## L12 Pt3Ti, -2% uniaxial strain along [111]
PBEsol results
average DOS within approximately ±0.2 eV of the Fermi level: 0.432 states/eV per atom
average Fermi velocity: 2.555 10⁵ m/s
strain energy per atom: 7.528 meV per atom
uniaxial stress σ (positive in tension): -8.192 GPa

## Sc2CuSi2 (P4/mbm)
PET-OMAD-S (machine-learned potential) results
isotropic shear modulus μ (Hill approximation): 74.32 GPa
VRH Young's modulus: 179.5 GPa
single-crystal elastic constant C11: 172.8 GPa
single-crystal elastic constant C12: 54.92 GPa
single-crystal elastic constant C13: 70.56 GPa
single-crystal elastic constant C33: 186.7 GPa

## CaCu2In (Fm-3m, no. 225)
LDA results
average DOS within approximately ±0.2 eV of the Fermi level: 0.469 states/eV per atom
average Fermi velocity: 7.319 10⁵ m/s

## BaCa2Mg (P4/mmm, no. 123)
PBEsol results
ρ0λ averaged over transport directions: 18.05 10⁻¹⁶ Ω m²
ρλ figure of merit for basal-plane transport: 18.20 10⁻¹⁶ Ω m²
ρλ product along [001]: 17.76 10⁻¹⁶ Ω m²
polycrystalline Poisson's ratio ν (Hill average): 0.259
longitudinal acoustic velocity (polycrystalline average): 3.355 km s⁻¹
transverse sound velocity vt of the polycrystalline aggregate: 1.914 km s⁻¹

## Br3IPd2Te2 (Pm, no. 6)
PBEsol results
remark: doubtful: it includes the strain energy of another functional's geometry
enthalpy of mixing ΔH_mix from the P21/m end members PdTeI2 and PdTeBr2: 7.236 meV per atom

## Al2Ru (Fddd, no. 70), -2% biaxial strain in the (001) plane
rSCAN results
strain energy per atom: 14.15 meV per atom
mean in-plane normal stress in the tension-positive convention: -8.606 GPa

## Ba3GaO (Pm-3m, no. 221)
PBEsol results
compression modulus: 37 GPa

## ordered SnS0.25Te0.75 (R-3m, no. 166), +1% uniaxial strain along [11-20]
r²SCAN results
lowest zone-center optical phonon frequency (negative if imaginary): -74.99 cm^-1